Formula & Case & Functional & Remark & Result \\
\hline
O diffusion along the Σ9 (114)[1-10] symmetric tilt grain boundary in fcc Ir & - & RPBE & the same calculation in r2SCAN missed its lab check & relative energy of substitutional O, referenced to the most stable O state there 0.00 eV; ΔE(O_i) relative to the most stable O state there 0.28 eV \\
O diffusion along the coincidence interface of Mo(110) with Si-terminated 3C-SiC(111) & 6:5 lattice match, 19.5° rotation, strains of 2.3% and 0.2% in SiC & DFT (r2SCAN) & this method missed its lab check; an idealized interface & relative energy of substitutional O, referenced to the most stable O state there 0.59 eV; ΔE(O_i) relative to the most stable O state there 0.00 eV \\
O diffusion along the coincidence interface of Ir(111) with Si-terminated 3C-SiC(111) & 4:3 lattice match, 30° rotation, strains of 1.9% and 1.9% in SiC & DFT (r2SCAN) & this method missed its lab check; an idealized interface & relative energy of substitutional O, referenced to the most stable O state there 0.03 eV; ΔE(O_i) relative to the most stable O state there 0.00 eV \\
O diffusion along the coincidence-site-lattice interface between Cu(111) and Ru(0001) & 13:12 coincidence cell, rotation angle 16.1°, Ru strained by -2.7% and -2.7% & RPBE & the same calculation in r2SCAN missed its lab check; an idealized interface; metastable, as the host can rebuild around the defect & relative energy of substitutional O, referenced to the most stable O state there 0.38 eV \\
O diffusion along the coincidence-site-lattice interface between Mo(110) and Ru(0001) & 15:16 coincidence cell, rotation angle 24.7°, Ru strained by 3% and 0.9% & DFT (r2SCAN) & this method missed its lab check; an idealized interface & relative energy of substitutional O, referenced to the most stable O state there 0.48 eV; ΔE(O_i) relative to the most stable O state there 0.00 eV \\